{"compound": "FePtSe4", "space_group": "P21/c", "method": "PBEsol", "remark": "doubtful", "atomic volume [Å³/atom]": 17.2}
{"compound": "Zn2Cd2S2SeTe", "space_group": "Ama2, no. 40", "method": "Stillinger-Weber (force field)", "atomic volume [Å³/atom]": 25.1}